Simulation summary

## Bi2Co3O9 (space group I23), double counting: following, kelvin: 600
r2SCAN+DMFT at 600 K, paramagnetic results
gap in the paramagnetic DMFT spectral function: 0.0 eV